Computed values

* BaC2Fe2 (I4/mmm, No. 139): revTPSS (remark: doubtful: it includes the strain energy of another functional's geometry) E_f -0.1 eV per atom
* AlPd2Pt (P4/mmm, No. 123): r²SCAN+SOC E_f -0.6 eV per atom
* Br6KPb2Tl (R3, No. 146): SOGGA E_f -1.1 eV per atom
* LaScOTe2 (P4/nmm): DFT (r2SCAN) E_f -2.3 eV per atom